Computed values

Compound & Symmetry & Case & Theory & Remark & Result \\
\hline
ZrTiN2 & P-6m2 & - & DFT-LDA & - & N(E) within ~0.2 eV of E_F 0.266 states/eV per atom; average v_F 4.371 10⁵ m/s \\
trigonal In4 Li5 & P-3m1 & - & LDA (VWN) & - & N(E) within ~0.2 eV of E_F 0.170 states/eV per atom \\
tetragonal Mo2 Nb3 Ru1 & P4/mmm & on the lattice of V3Mo2Ru & TPSS & - & N(E) within ~0.2 eV of E_F 0.597 states/eV per atom \\
SnHg4Se2Te3 & R3m & on the lattice of SnPb4Se2Te3 & DFT-LDA & - & N(E) within ~0.2 eV of E_F 0.261 states/eV per atom \\
tetragonal Au1 Sr2 & I4/mmm & - & HSE06 hybrid DFT & doubtful & N(E) within ~0.2 eV of E_F 0.714 states/eV per atom \\
W5NbAl2 & P-4m2 & - & WC & - & N(E) within ~0.2 eV of E_F 0.300 states/eV per atom \\
hexagonal As1 In1 Ru1 & P-62m & - & r2SCAN meta-GGA & - & N(E) within ~0.2 eV of E_F 0.619 states/eV per atom \\
tetragonal Ti2 Zn1 Zr3 & P4/mmm & - & HSE06 hybrid DFT & - & N(E) within ~0.2 eV of E_F 0.929 states/eV per atom \\
orthorhombic As2 Mo1 Nb1 & Imm2 & - & DFT-LDA & - & N(E) within ~0.2 eV of E_F 0.425 states/eV per atom; average v_F 4.219 10⁵ m/s \\
Pt2Mo-type MoNi2 & Immm & - & LAK & - & N(E) within ~0.2 eV of E_F 0.666 states/eV per atom; average v_F 4.072 10⁵ m/s \\
ScNi2Si2 & I4/mmm & - & WC & - & N(E) within ~0.2 eV of E_F 0.694 states/eV per atom \\
hexagonal Ag1 Cu1 & P6/mmm & on the lattice of CuIn & optB86b-vdW & - & N(E) within ~0.2 eV of E_F 0.315 states/eV per atom \\